Relaxed structures from a DFT study of the aqueous cleavage of the Si-O bond of Si(C6H5)(OH)2-OSiH3 (a cluster model of a low-k film or a silane's monolayer) by water (helped by H3PO4); 3 further explicit waters

They can include metastable forms and fragments. Learned potentials proposed many of the starting structures.

The reactants' complex (6 C, 21 H, 11 O, 1 P and 2 Si atoms, singlet), relaxed in B3LYP-D4 in a continuum of water:
41
pbc="F F F"
O 0.61 1.58 0.491
Si -0.086 0.292 1.25
O 0.726 -1.095 0.922
C -1.843 0.228 0.676
C -2.51 -1.007 0.543
C -3.828 -1.065 0.079
C -4.504 0.113 -0.257
C -3.859 1.349 -0.126
C -2.541 1.405 0.335
O 0.035 0.469 2.866
Si -0.67 0.894 4.292
O 0.36 1.607 -2.131
O 2.534 0.35 -2.388
P 2.449 -1.152 -2.219
O 2.717 -1.763 -3.671
O 1.158 -1.68 -1.643
O 3.69 -1.689 -1.39
O 3.462 -1.07 1.176
O -1.091 -0.455 -2.557
O 3.225 1.533 0.094
H 1.615 1.622 0.45
H 0.841 -1.344 -0.039
H -1.992 -1.937 0.794
H -4.328 -2.032 -0.024
H -5.532 0.069 -0.624
H -4.385 2.271 -0.388
H -2.048 2.376 0.421
H -0.407 2.326 4.569
H -0.082 0.061 5.366
H -2.134 0.664 4.221
H 0.343 1.714 -1.129
H -0.333 0.87 -2.337
H -1.79 -0.546 -1.89
H 2.611 -2.728 -3.728
H 1.275 1.133 -2.3
H 3.895 -1.598 1.864
H 2.49 -1.171 1.306
H 3.651 -1.499 -0.403
H -0.35 -1.032 -2.236
H 3.507 0.738 0.592
H 3.116 1.2 -0.824

The products' complex (6 C, 21 H, 11 O, 1 P and 2 Si atoms, singlet), relaxed in B3LYP-D4 in a continuum of water:
41
pbc="F F F"
O -0.982 0.906 1.081
Si -0.521 1.157 -0.481
O -0.617 -0.214 -1.386
C 1.198 1.832 -0.538
C 1.793 2.413 0.599
C 3.116 2.862 0.565
C 3.868 2.734 -0.608
C 3.293 2.162 -1.748
C 1.97 1.714 -1.713
O 1.28 -1.949 -0.795
Si 2.86 -1.698 -0.354
O -1.704 2.091 -1.154
O -2.251 -2.275 -0.907
P -2.005 -2.942 0.516
O -2.507 -4.443 0.288
O -0.536 -2.911 0.862
O -2.95 -2.368 1.542
O -4.242 0.824 -0.859
O 0.35 -0.891 2.445
O -3.429 0.079 1.483
H -0.44 0.272 1.65
H 0.17 -0.821 -1.306
H 1.22 2.508 1.525
H 3.564 3.307 1.457
H 4.904 3.081 -0.634
H 3.879 2.06 -2.665
H 1.538 1.26 -2.609
H 3.39 -2.907 0.325
H 3.612 -1.446 -1.603
H 3 -0.535 0.553
H -4.979 1.455 -0.879
H -1.815 3.001 -0.837
H -1.706 -1.459 -1.089
H -1.935 -4.973 -0.293
H 0.642 -2.38 -0.153
H -3.444 1.345 -1.1
H -3.873 0.326 0.598
H 0.036 -0.992 3.356
H 0.024 -1.691 1.961
H -3.275 -0.964 1.502
H -2.498 0.469 1.406

The reactants' complex (6 C, 21 H, 11 O, 1 P and 2 Si atoms, singlet), relaxed in B3LYP-D4 in a continuum of water:
41
pbc="F F F"
O -0.126 0.805 1.806
Si 0.462 0.461 0.309
O -0.818 0.443 -0.702
C 1.823 1.586 -0.218
C 1.881 2.084 -1.535
C 2.94 2.902 -1.941
C 3.956 3.231 -1.039
C 3.914 2.744 0.273
C 2.855 1.929 0.681
O 0.996 -1.109 0.316
Si 2.31 -1.951 -0.284
O -2.3 2.532 -1.027
O -1.917 -1.889 -1.072
P -2.355 -2.582 0.271
O -2.649 -4.065 -0.124
O -1.085 -2.593 1.217
O -3.524 -1.97 0.947
O -2.869 0.323 2.406
O -0.589 -5.363 -1.03
O -4.023 2.358 1.036
H 0.473 0.907 2.561
H -1.403 1.262 -0.843
H 1.093 1.832 -2.249
H 2.971 3.283 -2.965
H 4.784 3.87 -1.357
H 4.707 3.002 0.979
H 2.836 1.558 1.71
H 2.643 -1.45 -1.636
H 3.462 -1.774 0.626
H 1.901 -3.372 -0.337
H -3.622 1.628 1.581
H -2.812 2.499 -1.85
H -1.548 -0.952 -0.983
H -1.852 -4.589 -0.477
H -0.269 -2.142 0.882
H -3.108 -0.495 1.914
H -1.91 0.443 2.246
H -0.444 -6.199 -0.558
H 0.212 -4.839 -0.858
H -2.973 2.517 -0.292
H -4.025 3.136 1.614

The products' complex (6 C, 21 H, 11 O, 1 P and 2 Si atoms, singlet), relaxed in B3LYP-D4 in a continuum of water:
41
pbc="F F F"
O -0.973 0.952 1.143
Si -0.528 1.189 -0.417
O -0.642 -0.188 -1.322
C 1.2 1.841 -0.512
C 1.826 2.407 0.617
C 3.152 2.844 0.556
C 3.876 2.721 -0.635
C 3.269 2.164 -1.767
C 1.943 1.728 -1.705
O 1.298 -1.906 -0.801
Si 2.887 -1.659 -0.383
O -1.699 2.133 -1.096
O -2.277 -2.186 -0.866
P -1.991 -2.933 0.487
O -2.552 -4.398 0.272
O -0.542 -2.915 0.858
O -2.95 -2.391 1.572
O -4.221 0.803 -1.039
O 0.373 -0.891 2.476
O -3.528 0.019 1.49
H -0.443 0.307 1.7
H 0.16 -0.779 -1.276
H 1.276 2.499 1.556
H 3.624 3.278 1.441
H 4.914 3.059 -0.682
H 3.833 2.065 -2.698
H 1.486 1.287 -2.595
H 3.44 -2.893 0.23
H 3.605 -1.347 -1.638
H 3.035 -0.538 0.573
H -4.958 1.428 -1.117
H -1.832 3.029 -0.75
H -1.703 -1.378 -1.049
H -1.982 -4.982 -0.259
H 0.68 -2.356 -0.162
H -3.413 1.344 -1.174
H -3.915 0.253 0.607
H 0.08 -1.014 3.392
H 0.048 -1.685 1.988
H -3.218 -1.354 1.522
H -2.636 0.444 1.466

An intermediate (6 C, 21 H, 11 O, 1 P and 2 Si atoms, singlet), relaxed in B3LYP-D4 in a continuum of water:
41
pbc="F F F"
O -0.299 0.861 1.801
Si 0.028 0.737 0.173
O -1.187 0.192 -0.834
C 1.419 1.732 -0.541
C 2.533 2.053 0.257
C 3.617 2.757 -0.277
C 3.607 3.143 -1.621
C 2.508 2.827 -2.428
C 1.421 2.131 -1.891
O 0.784 -0.814 0.262
Si 1.997 -1.519 -0.62
O -1.096 2.565 0.065
O -1.902 -2.317 -0.747
P -2.121 -2.825 0.729
O -2.215 -4.381 0.606
O -0.791 -2.506 1.518
O -3.324 -2.278 1.405
O -3 0.262 2.496
O -0.075 -5.526 -0.321
O -3.625 2.251 0.78
H 0.165 0.201 2.34
H -1.861 0.816 -1.141
H 2.559 1.751 1.308
H 4.472 3.003 0.358
H 4.455 3.69 -2.041
H 2.497 3.126 -3.48
H 0.569 1.894 -2.532
H 3.323 -1.046 -0.161
H 1.888 -2.981 -0.399
H 1.839 -1.22 -2.063
H -2.048 0.432 2.344
H -0.669 3.301 0.53
H -1.665 -1.34 -0.836
H -1.388 -4.837 0.229
H -0.137 -1.892 1.064
H -3.527 1.513 1.44
H -3.153 -0.636 2.12
H 0.658 -4.889 -0.275
H -0.156 -5.741 -1.265
H -2.049 2.534 0.387
H -4.053 2.976 1.26

An intermediate (6 C, 21 H, 11 O, 1 P and 2 Si atoms, singlet), relaxed in B3LYP-D4 in a continuum of water:
41
pbc="F F F"
O -0.375 0.854 1.753
Si -0.11 0.92 0.067
O -1.163 0.114 -1.008
C 1.423 1.802 -0.556
C 2.59 1.875 0.228
C 3.734 2.534 -0.235
C 3.738 3.118 -1.506
C 2.59 3.05 -2.304
C 1.443 2.409 -1.827
O 0.766 -0.689 0.221
Si 1.92 -1.387 -0.723
O -1.18 2.326 -0.057
O -1.923 -2.303 -0.657
P -2.019 -2.702 0.858
O -2.2 -4.253 0.874
O -0.625 -2.39 1.508
O -3.15 -2.055 1.59
O -2.845 0.355 2.404
O -0.162 -5.501 -0.152
O -3.725 1.959 0.646
H 0.18 0.202 2.208
H -1.884 0.672 -1.335
H 2.611 1.413 1.219
H 4.625 2.587 0.396
H 4.634 3.625 -1.875
H 2.588 3.503 -3.299
H 0.552 2.375 -2.46
H 3.285 -1.123 -0.206
H 1.689 -2.856 -0.699
H 1.843 -0.915 -2.127
H -1.858 0.548 2.234
H -0.83 3.119 0.372
H -1.628 -1.338 -0.838
H -1.427 -4.768 0.46
H -0.031 -1.713 1.006
H -3.33 0.989 1.744
H -3.002 -0.611 2.09
H 0.525 -4.834 -0.324
H -0.356 -5.885 -1.023
H -2.8 2.198 0.34
H -4.112 2.778 0.993
